Calculated properties

Task: estimate the HSE06 on r²SCAN geometries result for an O atom (bonded to 1 In, 1 Ga and 1 Zn; to 1 In, 1 Ga and 2 Zn without the defect; 3.01 Å from the defect) at interstitial H (charge -1; as H on metal; nearest metals Ga at 1.6 Å, Zn at 1.8 Å, Zn at 2.9 Å, Zn at 3.2 Å and Zn at 3.3 Å) in amorphous InGaZnO4 (remark: such values missed their lab check; a learned potential made the glass; the structure isn't a minimum in HSE06; usually not the lowest form at this charge).
Answer: nuclear quadrupole coupling constant C_Q of ¹⁷O 5.62 MHz